Relaxed structures from a DFT study of the reaction N-H* + VCl4 → N-VCl3* + HCl (first ligand exchange) on β-Si3N4(0001) with 6.0 NH2 and 6.0 NH per nm²

They can include metastable forms and reference structures, such as a clean host or a free molecule. Learned potentials proposed many of the starting structures, and made any amorphous part.

A slab (Cl4H45N69Si45V, net moment 1 μB), relaxed in r2SCAN+rVV10 with the first 60 atoms held:
164
Lattice="13.1581 0 0 -6.5791 11.3953 0 0 0 25" pbc="T T F"
H 10.907 0.976 6
H 6.859 1.361 6
H 1.971 1.461 6
H 4.328 4.775 6
H 0.28 5.159 6
H 8.55 5.26 6
H -2.251 8.573 6
H 6.859 8.958 6
H 1.971 9.058 6
H 4.546 1.866 6.36
H -0.657 2.727 6.36
H 9.269 3.005 6.359
H -2.033 5.664 6.36
H 5.922 6.525 6.36
H 2.689 6.803 6.359
H 4.546 9.463 6.36
H -0.657 10.323 6.36
H -3.89 10.602 6.359
N 8.772 0 7.197
Si 10.487 0.212 7.197
Si 7.731 1.379 7.197
Si 1.52 2.207 7.197
N -0.203 2.392 7.197
N 4.609 2.426 7.197
N 8.752 2.779 7.197
N 2.193 3.798 7.197
Si 3.908 4.011 7.197
Si 1.152 5.177 7.197
Si 8.099 6.006 7.197
N -1.97 6.225 7.197
N 6.376 6.191 7.197
N 2.173 6.577 7.197
N -4.386 7.597 7.197
Si -2.672 7.809 7.197
Si 7.731 8.975 7.197
Si 1.52 9.804 7.197
N -0.203 9.989 7.197
N 4.609 10.023 7.197
N -4.406 10.375 7.197
N 4.386 0 8.649
N 10.985 1.02 8.649
N 1.97 1.372 8.649
N 6.783 1.406 8.649
Si 5.059 1.591 8.649
Si -1.152 2.42 8.649
Si 9.251 3.586 8.649
N -2.193 3.799 8.649
N 4.406 4.818 8.649
N 0.203 5.205 8.649
N 8.549 5.171 8.649
Si -1.52 5.389 8.649
Si 5.427 6.218 8.649
Si 2.672 7.384 8.649
N 4.386 7.597 8.649
N -2.173 8.617 8.649
N 1.97 8.969 8.649
N 6.782 9.003 8.649
Si 5.059 9.188 8.649
Si -1.152 10.017 8.649
Si -3.908 11.183 8.649
Si 10.488 0.199 10.085
Si 7.733 1.388 10.104
Si 1.509 2.206 10.104
N -0.218 2.392 10.096
N 4.615 2.411 10.092
N 8.769 2.784 10.1
N 2.193 3.797 10.123
Si 3.914 3.997 10.102
Si 1.162 5.186 10.102
Si 8.086 6.006 10.105
N -1.961 6.217 10.094
N 6.359 6.185 10.096
N 2.183 6.592 10.096
N 8.768 7.596 10.119
Si -2.671 7.801 10.102
Si 7.737 8.987 10.104
Si 1.5 9.803 10.098
N -0.222 9.987 10.098
N 4.619 10.013 10.101
N -4.404 10.391 10.095
N 2.193 11.392 10.127
N 10.975 1.022 11.541
N 6.79 1.401 11.55
Si -1.161 2.428 11.55
N 1.931 1.373 11.562
Si 5.071 1.581 11.554
Si 9.255 3.605 11.555
N -2.183 3.813 11.637
N 4.4 4.801 11.555
N 0.223 5.219 11.559
N 8.544 5.179 11.56
Si -1.497 5.402 11.554
Si 5.416 6.196 11.56
Si 2.676 7.403 11.552
N -2.183 8.603 11.551
N 1.951 8.976 11.555
N 6.797 9.016 11.559
Si 5.086 9.183 11.561
Si -1.18 10.004 11.556
Si -3.925 11.197 11.563
N -2.206 11.394 11.644
N 4.392 7.6 11.655
Si 10.41 0.203 12.932
N 4.56 2.453 12.924
N 8.769 2.717 12.934
N 6.422 6.196 12.94
N -1.99 6.277 12.934
N -0.177 10.002 12.939
N 4.572 10.078 12.94
N -4.427 10.33 12.946
Si 7.69 1.392 13.039
Si 1.535 2.205 13.033
N -0.185 2.42 12.97
Si 3.892 4.017 13.027
Si 1.145 5.169 13.029
Si 8.117 6.018 13.02
N 2.198 6.527 12.952
Si -2.677 7.84 13.033
Si 7.719 8.955 13.035
Si 1.505 9.82 13.005
N -4.379 7.597 13.146
N 8.741 0.01 13.163
N 2.179 3.797 13.161
H 4.202 1.824 13.64
H -0.457 3.197 13.58
H 2.999 6.39 13.578
H 6.087 6.882 13.618
H -3.68 10.308 13.64
H -2.135 5.664 13.726
H 4.298 9.477 13.715
H -0.569 10.561 13.692
H 8.867 3.309 13.758
H 1.897 7.875 14.122
H 11.965 1.385 14.27
N 11.003 1.046 14.446
N 2.084 1.39 14.439
N 6.751 1.372 14.449
N 4.31 4.901 14.421
N 0.16 5.111 14.448
N -2.283 8.731 14.445
N 6.748 8.816 14.436
N 1.994 8.884 14.379
N 8.565 5.15 14.464
H 1.792 0.442 14.622
H 6.055 2.071 14.646
H 5.234 5.251 14.599
H 10.421 1.851 14.67
H -0.306 5.973 14.708
H -1.326 8.786 14.77
H 6.062 9.484 14.753
H 7.817 4.636 14.914
H 10.96 0.363 15.236
H 3.72 4.925 15.239
H 9.036 5.703 15.168
H 7.168 8.358 15.232
H -2.877 8.537 15.241
H 7.104 0.903 15.275
H 2.138 1.938 15.285
H 0.699 4.819 15.256
V 2.126 8.95 16.151
Cl 4.27 9.995 16.37
Cl 3.176 7.046 16.749
Cl 0.131 7.949 16.678
Cl 1.311 10.884 16.97

A slab (Cl4H45N69Si45V, net moment 1 μB), relaxed in r2SCAN+rVV10 with the first 60 atoms held:
164
Lattice="13.1581 0 0 -6.5791 11.3953 0 0 0 25" pbc="T T F"
H 10.907 0.976 6
H 6.859 1.361 6
H 1.971 1.461 6
H 4.328 4.775 6
H 0.28 5.159 6
H 8.55 5.26 6
H -2.251 8.573 6
H 6.859 8.958 6
H 1.971 9.058 6
H 4.546 1.866 6.36
H -0.657 2.727 6.36
H 9.269 3.005 6.359
H -2.033 5.664 6.36
H 5.922 6.525 6.36
H 2.689 6.803 6.359
H 4.546 9.463 6.36
H -0.657 10.323 6.36
H -3.89 10.602 6.359
N 8.772 0 7.197
Si 10.487 0.212 7.197
Si 7.731 1.379 7.197
Si 1.52 2.207 7.197
N -0.203 2.392 7.197
N 4.609 2.426 7.197
N 8.752 2.779 7.197
N 2.193 3.798 7.197
Si 3.908 4.011 7.197
Si 1.152 5.177 7.197
Si 8.099 6.006 7.197
N -1.97 6.225 7.197
N 6.376 6.191 7.197
N 2.173 6.577 7.197
N -4.386 7.597 7.197
Si -2.672 7.809 7.197
Si 7.731 8.975 7.197
Si 1.52 9.804 7.197
N -0.203 9.989 7.197
N 4.609 10.023 7.197
N -4.406 10.375 7.197
N 4.386 0 8.649
N 10.985 1.02 8.649
N 1.97 1.372 8.649
N 6.783 1.406 8.649
Si 5.059 1.591 8.649
Si -1.152 2.42 8.649
Si 9.251 3.586 8.649
N -2.193 3.799 8.649
N 4.406 4.818 8.649
N 0.203 5.205 8.649
N 8.549 5.171 8.649
Si -1.52 5.389 8.649
Si 5.427 6.218 8.649
Si 2.672 7.384 8.649
N 4.386 7.597 8.649
N -2.173 8.617 8.649
N 1.97 8.969 8.649
N 6.782 9.003 8.649
Si 5.059 9.188 8.649
Si -1.152 10.017 8.649
Si -3.908 11.183 8.649
N 8.77 -0.001 10.132
Si 10.491 0.204 10.103
Si 7.737 1.393 10.105
Si 1.505 2.208 10.101
N -0.22 2.389 10.094
N 4.621 2.413 10.096
N 8.762 2.79 10.092
N 2.192 3.8 10.126
Si 3.913 3.996 10.101
Si 1.158 5.188 10.102
Si 8.086 6.006 10.101
N -1.962 6.212 10.093
N 6.36 6.19 10.094
N 2.177 6.595 10.096
N -4.385 7.596 10.121
Si -2.665 7.796 10.1
Si 7.74 8.986 10.1
Si 1.506 9.808 10.096
N -0.218 9.985 10.1
N 4.61 10.008 10.1
N -4.397 10.39 10.094
N 10.975 1.009 11.556
N 1.959 1.382 11.553
N 6.802 1.42 11.562
Si 5.081 1.589 11.561
Si -1.165 2.407 11.556
Si 9.25 3.601 11.553
N -2.19 3.8 11.643
N 4.402 4.804 11.553
N 0.216 5.225 11.556
N 8.527 5.169 11.55
Si -1.504 5.387 11.555
Si 5.416 6.201 11.554
Si 2.671 7.396 11.553
N -2.168 8.596 11.553
N 1.958 8.978 11.563
N 6.797 9.007 11.553
Si 5.08 9.182 11.557
Si -1.168 9.999 11.561
Si -3.908 11.204 11.553
N 4.392 0 11.652
N 4.387 7.594 11.652
N -0.153 2.419 12.93
N 4.563 2.461 12.935
N 8.762 2.729 12.934
N 6.416 6.203 12.938
N -2.011 6.253 12.937
N 2.174 6.532 12.948
N 4.564 10.059 12.929
N -4.408 10.329 12.927
Si 10.49 0.24 13.037
Si 7.719 1.385 13.04
Si 1.541 2.211 13.02
Si 3.895 4.028 13.019
Si 1.135 5.162 13.024
Si 8.112 5.995 13.016
Si -2.693 7.818 13.015
Si 7.74 8.959 13.01
Si 1.526 9.853 12.985
N -0.16 9.999 12.955
N 8.763 7.581 13.145
N 8.776 0.009 13.2
N 2.19 3.806 13.177
H 4.169 1.828 13.631
H 9.501 2.71 13.636
H -0.505 3.073 13.628
H -2.423 5.62 13.622
H 2.955 6.413 13.598
H 6.055 6.852 13.633
H -3.659 10.285 13.618
H -0.515 10.65 13.657
H 4.693 9.55 13.796
H 2.903 8.524 14.35
N 10.94 1.119 14.437
N 6.727 1.33 14.43
N 2.106 1.388 14.425
N 4.316 4.946 14.421
N 0.146 5.106 14.434
N 8.677 5.181 14.427
H 1.367 8.045 14.431
N -2.319 8.726 14.416
N 6.79 8.922 14.443
N 1.957 8.885 14.478
H 1.811 0.436 14.579
H 11.918 1.326 14.575
H 6.054 2.062 14.591
H 8.357 4.242 14.611
H 5.293 5.131 14.595
H -0.542 5.83 14.578
H -1.373 8.967 14.664
H 6.346 9.76 14.785
H 7.179 8.408 15.219
H -2.853 8.504 15.243
H 10.493 0.834 15.299
H 7.137 0.989 15.288
H 2.086 1.925 15.281
H 3.842 4.67 15.27
H 0.622 4.868 15.292
H 8.702 5.735 15.271
Cl 4.261 9.138 16.289
Cl -0.174 9.975 16.372
V 2.016 9.482 16.454
Cl 8.988 0.12 17.206
Cl 1.741 7.806 17.777

A slab (Cl4H45N69Si45V, net moment 1 μB), relaxed in r2SCAN+rVV10 with the first 60 atoms held:
164
Lattice="13.1581 0 0 -6.5791 11.3953 0 0 0 25" pbc="T T F"
H 10.907 0.976 6
H 6.859 1.361 6
H 1.971 1.461 6
H 4.328 4.775 6
H 0.28 5.159 6
H 8.55 5.26 6
H -2.251 8.573 6
H 6.859 8.958 6
H 1.971 9.058 6
H 4.546 1.866 6.36
H -0.657 2.727 6.36
H 9.269 3.005 6.359
H -2.033 5.664 6.36
H 5.922 6.525 6.36
H 2.689 6.803 6.359
H 4.546 9.463 6.36
H -0.657 10.323 6.36
H -3.89 10.602 6.359
N 8.772 0 7.197
Si 10.487 0.212 7.197
Si 7.731 1.379 7.197
Si 1.52 2.207 7.197
N -0.203 2.392 7.197
N 4.609 2.426 7.197
N 8.752 2.779 7.197
N 2.193 3.798 7.197
Si 3.908 4.011 7.197
Si 1.152 5.177 7.197
Si 8.099 6.006 7.197
N -1.97 6.225 7.197
N 6.376 6.191 7.197
N 2.173 6.577 7.197
N -4.386 7.597 7.197
Si -2.672 7.809 7.197
Si 7.731 8.975 7.197
Si 1.52 9.804 7.197
N -0.203 9.989 7.197
N 4.609 10.023 7.197
N -4.406 10.375 7.197
N 4.386 0 8.649
N 10.985 1.02 8.649
N 1.97 1.372 8.649
N 6.783 1.406 8.649
Si 5.059 1.591 8.649
Si -1.152 2.42 8.649
Si 9.251 3.586 8.649
N -2.193 3.799 8.649
N 4.406 4.818 8.649
N 0.203 5.205 8.649
N 8.549 5.171 8.649
Si -1.52 5.389 8.649
Si 5.427 6.218 8.649
Si 2.672 7.384 8.649
N 4.386 7.597 8.649
N -2.173 8.617 8.649
N 1.97 8.969 8.649
N 6.782 9.003 8.649
Si 5.059 9.188 8.649
Si -1.152 10.017 8.649
Si -3.908 11.183 8.649
Si 10.494 0.201 10.106
Si 7.739 1.392 10.105
Si 1.502 2.211 10.101
N -0.224 2.392 10.098
N 4.623 2.418 10.091
N 8.765 2.789 10.094
N 2.191 3.802 10.128
Si 3.914 3.999 10.101
Si 1.157 5.19 10.104
Si 8.088 6.005 10.103
N -1.958 6.211 10.097
N 6.363 6.187 10.092
N 2.182 6.592 10.094
N -4.385 7.596 10.126
Si -2.665 7.795 10.102
Si 7.739 8.987 10.102
Si 1.502 9.803 10.098
N -0.22 9.988 10.093
N 4.613 10.007 10.099
N -4.403 10.392 10.091
N 2.192 11.39 10.14
Si 2.688 7.392 11.546
Si -1.191 10.02 11.536
Si -3.922 11.212 11.547
N 4.374 0.014 11.622
N 10.982 0.995 11.567
N 1.946 1.387 11.554
N 6.803 1.419 11.561
Si 5.082 1.591 11.551
Si -1.167 2.404 11.564
Si 9.25 3.601 11.558
N 4.411 4.799 11.555
N 0.225 5.241 11.567
N 8.53 5.171 11.556
Si -1.501 5.392 11.564
Si 5.424 6.199 11.554
N 4.397 7.594 11.634
N -2.167 8.602 11.554
N 1.931 8.957 11.571
N 6.801 9.017 11.558
Si 5.085 9.181 11.557
N -2.189 3.802 11.652
N -0.155 2.428 12.938
N 4.567 2.447 12.931
N 8.765 2.712 12.934
N 6.423 6.218 12.938
N -2.01 6.265 12.943
N 4.542 10.034 12.934
N -0.198 10.077 12.921
N -4.407 10.336 12.922
Si 10.48 0.218 13.041
Si 7.717 1.372 13.042
Si 1.539 2.214 13.025
Si 3.908 4.013 13.022
Si 1.154 5.164 13.03
Si 8.118 6.006 13.021
N 2.239 6.515 12.956
Si -2.684 7.837 13.026
Si 7.738 8.969 13.021
Si 1.48 9.844 12.98
N 2.199 3.804 13.178
N 8.772 7.594 13.165
N 2.186 11.376 13.219
H 3.062 6.339 13.546
H 4.177 1.815 13.628
H 9.505 2.691 13.635
H -0.506 3.082 13.636
H -2.427 5.635 13.627
H 6.067 6.88 13.625
H -3.668 10.312 13.623
H -0.523 10.781 13.586
H 4.423 9.426 13.741
H 1.972 7.835 14.075
N 10.923 1.114 14.435
N 6.724 1.313 14.432
N 2.103 1.387 14.428
N 4.336 4.916 14.417
N 0.165 5.135 14.436
N 8.684 5.179 14.424
N -2.304 8.745 14.432
N 1.583 8.739 14.437
N 6.789 8.932 14.445
H -0.535 5.854 14.548
H 0.584 8.543 14.543
H 1.782 0.445 14.594
H 11.901 1.325 14.57
H 6.065 2.05 14.623
H 8.364 4.236 14.59
H 5.295 5.168 14.593
H -1.411 9.151 14.652
H 6.187 9.696 14.708
H 10.487 0.81 15.295
H 7.092 0.887 15.271
H 2.097 1.933 15.279
H 3.821 4.749 15.268
H 0.651 4.96 15.305
H 8.685 5.721 15.276
H -2.811 8.512 15.273
H 7.18 8.484 15.258
Cl 4.084 8.08 15.797
V 2.099 9.02 16.36
Cl 0.058 10.04 16.587
Cl 3.087 10.774 17.22
Cl 1.513 7.311 17.551

A slab (Cl4H45N69Si45V, net moment 1 μB), relaxed in r2SCAN+rVV10 with the first 60 atoms held:
164
Lattice="13.1581 0 0 -6.5791 11.3953 0 0 0 25" pbc="T T F"
H 10.907 0.976 6
H 6.859 1.361 6
H 1.971 1.461 6
H 4.328 4.775 6
H 0.28 5.159 6
H 8.55 5.26 6
H -2.251 8.573 6
H 6.859 8.958 6
H 1.971 9.058 6
H 4.546 1.866 6.36
H -0.657 2.727 6.36
H 9.268 3.005 6.359
H -2.033 5.664 6.36
H 5.922 6.525 6.36
H 2.69 6.803 6.359
H 4.546 9.463 6.36
H -0.657 10.323 6.36
H -3.89 10.602 6.359
N 8.772 0 7.197
Si 10.487 0.212 7.197
Si 7.731 1.378 7.197
Si 1.52 2.207 7.197
N -0.203 2.392 7.197
N 4.609 2.426 7.197
N 8.752 2.779 7.197
N 2.193 3.798 7.197
Si 3.908 4.011 7.197
Si 1.152 5.177 7.197
Si 8.099 6.006 7.197
N -1.97 6.225 7.197
N 6.376 6.19 7.197
N 2.173 6.577 7.197
N -4.386 7.597 7.197
Si -2.672 7.809 7.197
Si 7.731 8.975 7.197
Si 1.52 9.804 7.197
N -0.203 9.989 7.197
N 4.609 10.023 7.197
N -4.406 10.375 7.197
N 4.386 0 8.649
N 10.985 1.02 8.649
N 1.97 1.372 8.649
N 6.782 1.406 8.649
Si 5.059 1.591 8.649
Si -1.152 2.42 8.649
Si 9.251 3.586 8.649
N -2.193 3.798 8.649
N 4.406 4.818 8.649
N 0.203 5.205 8.649
N 8.549 5.171 8.649
Si -1.52 5.39 8.649
Si 5.427 6.218 8.649
Si 2.672 7.384 8.649
N 4.386 7.597 8.649
N -2.173 8.617 8.649
N 1.97 8.969 8.649
N 6.782 9.003 8.649
Si 5.059 9.188 8.649
Si -1.152 10.017 8.649
Si -3.908 11.183 8.649
Si 10.49 0.205 10.101
Si 7.738 1.391 10.102
Si 1.506 2.207 10.102
N -0.218 2.389 10.093
N 4.618 2.411 10.096
N 8.759 2.792 10.092
N 2.193 3.798 10.128
Si 3.914 3.996 10.101
Si 1.158 5.187 10.1
Si 8.086 6.007 10.101
N -1.963 6.213 10.093
N 6.36 6.192 10.095
N 2.179 6.592 10.094
N -4.385 7.597 10.128
Si -2.664 7.798 10.103
Si 7.739 8.985 10.103
Si 1.507 9.805 10.101
N -0.219 9.983 10.101
N 4.612 10.009 10.101
N -4.397 10.388 10.096
N 2.191 11.394 10.129
N 10.971 1.017 11.549
N 0.212 5.219 11.549
N 1.959 1.376 11.553
N 6.799 1.416 11.557
Si 5.079 1.585 11.559
Si -1.164 2.41 11.553
Si 9.248 3.603 11.553
N -2.192 3.801 11.643
N 4.406 4.801 11.552
N 8.529 5.174 11.553
Si -1.507 5.387 11.554
Si 5.415 6.202 11.554
Si 2.669 7.395 11.552
N -2.168 8.597 11.56
N 1.959 8.977 11.564
N 6.796 9.005 11.559
Si 5.078 9.184 11.559
Si -1.16 9.998 11.567
Si -3.908 11.199 11.556
N 4.386 7.596 11.657
N -2.186 11.391 11.657
N -0.152 2.419 12.928
N 4.567 2.456 12.934
N 8.755 2.733 12.933
N 6.421 6.207 12.936
N -2.02 6.252 12.934
N 2.177 6.507 12.934
N 4.579 10.077 12.93
N -4.411 10.327 12.937
Si 10.485 0.252 13.029
Si 7.721 1.38 13.027
Si 1.542 2.204 13.02
Si 3.897 4.023 13.018
Si 1.132 5.145 13.015
Si 8.115 5.998 13.021
Si -2.689 7.821 13.024
Si 7.731 8.959 13.019
Si 1.541 9.84 13.009
N -0.152 10.001 12.962
N 8.778 0.011 13.19
N 2.194 3.796 13.174
N 8.764 7.589 13.172
H 4.172 1.826 13.631
H 9.503 2.699 13.625
H -0.489 3.097 13.613
H -2.425 5.616 13.62
H 2.951 6.403 13.594
H 6.042 6.829 13.645
H -3.66 10.284 13.625
H -0.501 10.672 13.647
H 4.764 9.586 13.795
H 1.598 7.932 14.251
H 3.004 8.677 14.337
N 10.923 1.168 14.414
N 6.724 1.327 14.422
N 2.106 1.385 14.428
N 4.329 4.934 14.418
N 0.12 5.067 14.407
N 8.675 5.179 14.43
N -2.279 8.726 14.427
N 2.004 8.856 14.442
H 11.897 1.399 14.539
H -0.545 5.815 14.541
N 6.754 8.934 14.455
H 1.81 0.434 14.586
H 6.067 2.075 14.581
H 8.367 4.233 14.599
H 5.307 5.097 14.605
H -1.314 8.945 14.62
H 6.395 9.814 14.798
H 7.178 8.437 15.227
H 10.503 0.854 15.277
H 7.159 1.012 15.276
H 2.08 1.928 15.28
H 3.825 4.705 15.263
H 0.618 4.88 15.267
H 8.694 5.723 15.28
H -2.763 8.461 15.274
Cl 0.083 10.087 16.415
Cl 3.966 9.927 16.454
Cl 2.121 6.846 16.646
V 1.969 9.024 16.644
Cl 1.944 9.208 18.846

A slab (Cl3H44N69Si45V, net moment 1 μB), relaxed in r2SCAN+rVV10 with the first 60 atoms held:
162
Lattice="13.1581 0 0 -6.5791 11.3953 0 0 0 25" pbc="T T F"
H 10.907 0.976 6
H 6.859 1.361 6
H 1.971 1.461 6
H 4.328 4.775 6
H 0.28 5.159 6
H 8.55 5.26 6
H -2.251 8.573 6
H 6.859 8.958 6
H 1.971 9.058 6
H 4.546 1.866 6.36
H -0.657 2.727 6.36
H 9.269 3.005 6.359
H -2.033 5.664 6.36
H 5.922 6.525 6.36
H 2.689 6.803 6.359
H 4.546 9.463 6.36
H -0.657 10.323 6.36
H -3.89 10.602 6.359
N 8.772 0 7.197
Si 10.487 0.212 7.197
Si 7.731 1.379 7.197
Si 1.52 2.207 7.197
N -0.203 2.392 7.197
N 4.609 2.426 7.197
N 8.752 2.779 7.197
N 2.193 3.798 7.197
Si 3.908 4.011 7.197
Si 1.152 5.177 7.197
Si 8.099 6.006 7.197
N -1.97 6.225 7.197
N 6.376 6.191 7.197
N 2.173 6.577 7.197
N -4.386 7.597 7.197
Si -2.672 7.809 7.197
Si 7.731 8.975 7.197
Si 1.52 9.804 7.197
N -0.203 9.989 7.197
N 4.609 10.023 7.197
N -4.406 10.375 7.197
N 4.386 0 8.649
N 10.985 1.02 8.649
N 1.97 1.372 8.649
N 6.783 1.406 8.649
Si 5.059 1.591 8.649
Si -1.152 2.42 8.649
Si 9.251 3.586 8.649
N -2.193 3.799 8.649
N 4.406 4.818 8.649
N 0.203 5.205 8.649
N 8.549 5.171 8.649
Si -1.52 5.389 8.649
Si 5.427 6.218 8.649
Si 2.672 7.384 8.649
N 4.386 7.597 8.649
N -2.173 8.617 8.649
N 1.97 8.969 8.649
N 6.782 9.003 8.649
Si 5.059 9.188 8.649
Si -1.152 10.017 8.649
Si -3.908 11.183 8.649
Si 10.493 0.202 10.104
Si 7.738 1.392 10.105
Si 1.505 2.207 10.102
N -0.22 2.392 10.095
N 4.62 2.414 10.096
N 8.761 2.792 10.094
N 2.192 3.799 10.129
Si 3.914 3.998 10.101
Si 1.157 5.186 10.101
Si 8.088 6.007 10.102
N -1.962 6.213 10.093
N 6.362 6.19 10.092
N 2.184 6.587 10.093
N -4.386 7.598 10.129
Si -2.665 7.798 10.103
Si 7.739 8.988 10.103
Si 1.503 9.806 10.095
N -0.22 9.988 10.096
N 4.615 10.009 10.098
N -4.399 10.391 10.095
N 2.192 11.394 10.134
Si 2.682 7.398 11.541
N 4.384 0.003 11.648
N 10.986 1.003 11.558
N 1.954 1.381 11.556
N 6.799 1.418 11.559
Si 5.08 1.588 11.559
Si -1.164 2.409 11.558
Si 9.246 3.602 11.558
N -2.193 3.8 11.647
N 4.407 4.805 11.554
N 0.216 5.231 11.557
N 8.533 5.175 11.555
Si -1.508 5.389 11.557
Si 5.424 6.203 11.555
N 4.393 7.597 11.648
N -2.168 8.6 11.558
N 1.949 8.966 11.551
N 6.797 9.016 11.558
Si 5.08 9.186 11.558
Si -1.172 10.007 11.555
Si -3.915 11.202 11.559
N -0.152 2.43 12.932
N 4.571 2.457 12.939
N 8.752 2.725 12.937
N 6.426 6.215 12.936
N -2.019 6.255 12.936
N -0.16 10.031 12.936
N 4.556 10.057 12.934
N -4.411 10.329 12.94
Si 10.48 0.24 13.033
Si 7.716 1.372 13.036
Si 1.541 2.213 13.022
Si 3.904 4.022 13.019
Si 1.137 5.155 13.021
Si 8.122 6.007 13.022
N 2.201 6.522 12.951
Si -2.682 7.829 13.028
Si 7.724 8.963 13.026
Si 1.527 9.836 12.985
N 8.772 0 13.198
N 2.198 3.807 13.173
N -4.388 7.599 13.179
H 3.02 6.35 13.547
H 4.172 1.826 13.633
H 9.499 2.693 13.631
H -0.499 3.09 13.627
H -2.428 5.623 13.624
H 6.08 6.886 13.621
H -3.66 10.292 13.628
H -0.504 10.695 13.631
H 4.337 9.443 13.711
H 1.847 7.798 14.002
N 10.915 1.157 14.42
N 6.725 1.295 14.432
N 2.105 1.393 14.429
N 4.322 4.953 14.41
N 0.143 5.111 14.424
N 8.684 5.18 14.427
N -2.253 8.733 14.43
N 1.911 8.803 14.36
N 6.728 8.889 14.435
H -0.531 5.856 14.536
H 1.792 0.446 14.584
H 11.895 1.363 14.551
H 6.065 2.032 14.623
H 8.37 4.234 14.588
H 5.294 5.162 14.581
H -1.286 8.95 14.62
H 6.133 9.671 14.666
H 10.498 0.826 15.28
H 7.136 0.917 15.273
H 2.07 1.936 15.281
H 3.829 4.727 15.262
H 0.653 4.965 15.286
H 8.679 5.722 15.279
H -2.735 8.474 15.279
H 7.197 8.551 15.264
V 2.057 8.893 16.114
Cl 3.905 9.944 16.636
Cl 0.309 10.023 16.785
Cl 2.06 6.926 17.03

A slab (Cl3H44N69Si45V, net moment 1 μB), relaxed in r2SCAN+rVV10 with the first 60 atoms held:
162
Lattice="13.1581 0 0 -6.5791 11.3953 0 0 0 25" pbc="T T F"
H 10.907 0.976 6
H 6.859 1.361 6
H 1.971 1.461 6
H 4.328 4.775 6
H 0.28 5.159 6
H 8.55 5.26 6
H -2.251 8.573 6
H 6.859 8.958 6
H 1.971 9.058 6
H 4.546 1.866 6.36
H -0.657 2.727 6.36
H 9.269 3.005 6.359
H -2.033 5.664 6.36
H 5.922 6.525 6.36
H 2.689 6.803 6.359
H 4.546 9.463 6.36
H -0.657 10.323 6.36
H -3.89 10.602 6.359
N 8.772 0 7.197
Si 10.487 0.212 7.197
Si 7.731 1.379 7.197
Si 1.52 2.207 7.197
N -0.203 2.392 7.197
N 4.609 2.426 7.197
N 8.752 2.779 7.197
N 2.193 3.798 7.197
Si 3.908 4.011 7.197
Si 1.152 5.177 7.197
Si 8.099 6.006 7.197
N -1.97 6.225 7.197
N 6.376 6.191 7.197
N 2.173 6.577 7.197
N -4.386 7.597 7.197
Si -2.672 7.809 7.197
Si 7.731 8.975 7.197
Si 1.52 9.804 7.197
N -0.203 9.989 7.197
N 4.609 10.023 7.197
N -4.406 10.375 7.197
N 4.386 0 8.649
N 10.985 1.02 8.649
N 1.97 1.372 8.649
N 6.783 1.406 8.649
Si 5.059 1.591 8.649
Si -1.152 2.42 8.649
Si 9.251 3.586 8.649
N -2.193 3.799 8.649
N 4.406 4.818 8.649
N 0.203 5.205 8.649
N 8.549 5.171 8.649
Si -1.52 5.389 8.649
Si 5.427 6.218 8.649
Si 2.672 7.384 8.649
N 4.386 7.597 8.649
N -2.173 8.617 8.649
N 1.97 8.969 8.649
N 6.782 9.003 8.649
Si 5.059 9.188 8.649
Si -1.152 10.017 8.649
Si -3.908 11.183 8.649
N 8.771 -0.001 10.132
Si 10.493 0.202 10.104
Si 7.738 1.393 10.104
Si 1.504 2.208 10.102
N -0.221 2.392 10.096
N 4.618 2.414 10.094
N 8.762 2.792 10.095
N 2.192 3.799 10.129
Si 3.913 3.998 10.101
Si 1.158 5.187 10.103
Si 8.087 6.006 10.102
N -1.96 6.212 10.095
N 6.362 6.189 10.093
N 2.183 6.589 10.094
N -4.386 7.597 10.128
Si -2.665 7.796 10.102
Si 7.74 8.988 10.102
Si 1.504 9.807 10.094
N -0.22 9.988 10.094
N 4.615 10.009 10.097
N -4.4 10.392 10.095
Si 2.68 7.399 11.545
Si -1.176 10.008 11.549
N 4.382 0.004 11.642
N 10.989 0.999 11.561
N 1.951 1.382 11.557
N 6.797 1.421 11.558
Si 5.078 1.588 11.557
Si -1.164 2.407 11.56
Si 9.248 3.604 11.558
N -2.191 3.8 11.649
N 4.408 4.802 11.555
N 0.22 5.231 11.561
N 8.533 5.176 11.556
Si -1.504 5.389 11.56
Si 5.423 6.201 11.556
N 4.393 7.595 11.645
N -2.171 8.6 11.555
N 1.948 8.968 11.551
N 6.798 9.017 11.557
Si 5.082 9.182 11.555
Si -3.917 11.204 11.557
N -0.156 2.424 12.939
N 4.57 2.453 12.939
N 8.752 2.728 12.938
N 6.426 6.217 12.936
N -2.011 6.259 12.938
N -0.167 10.035 12.927
N 4.554 10.047 12.932
N -4.409 10.329 12.938
Si 10.48 0.231 13.033
Si 7.716 1.374 13.032
Si 1.539 2.214 13.024
Si 3.904 4.02 13.021
Si 1.142 5.161 13.027
Si 8.122 6.008 13.023
N 2.202 6.531 12.957
Si -2.68 7.829 13.026
Si 7.727 8.963 13.024
Si 1.519 9.845 12.978
N 8.772 0.004 13.18
N 2.197 3.806 13.175
N -4.386 7.599 13.177
H 4.169 1.821 13.632
H 9.495 2.701 13.635
H -0.508 3.079 13.635
H -2.401 5.628 13.637
H 3.018 6.367 13.558
H 6.078 6.886 13.622
H -3.657 10.293 13.627
H -0.516 10.689 13.627
H 4.329 9.421 13.698
H 1.844 7.842 14.064
N 10.914 1.112 14.441
N 6.73 1.284 14.438
N 2.105 1.392 14.429
N 4.323 4.945 14.411
N 0.157 5.118 14.438
N 8.683 5.183 14.43
N -2.248 8.734 14.429
N 1.893 8.853 14.383
N 6.735 8.895 14.432
H 1.795 0.444 14.585
H 11.888 1.321 14.602
H 6.071 2.026 14.618
H 8.36 4.241 14.596
H 5.289 5.178 14.582
H -0.484 5.885 14.588
H -1.268 8.883 14.62
H 6.138 9.676 14.658
H 10.441 0.831 15.29
H 7.207 0.989 15.279
H 2.081 1.934 15.282
H 3.83 4.734 15.266
H 0.66 4.91 15.29
H 8.682 5.729 15.279
H -2.721 8.442 15.274
H 7.187 8.54 15.263
V 2.065 8.989 16.133
Cl 3.894 7.903 16.619
Cl 0.307 7.992 16.963
Cl 2.188 10.998 16.968
